With HSE06, we obtain for the point defect S_Si in amorphous O66.67Si33.33 (mean over sites) (remark: this method missed its lab check; a learned potential made the glass; HSE06 spreads holes too much in silica; often inside a band) a vertical defect level above Ev, charge state +1 to +2 of -0.95 eV and a vertical trap depth below the conduction band edge for q = +1 → +2 of 8.43 eV.

Calculations on the point defect As_Al in amorphous Al40O60 (mean over sites) with HSE06 (remark: this method missed its lab check; a learned potential made the glass) yield a vertical defect level above Ev, charge state -1 to 0 of 2.20 eV and a vertical trap depth below the conduction band edge for q = -1 → 0 of 3.26 eV.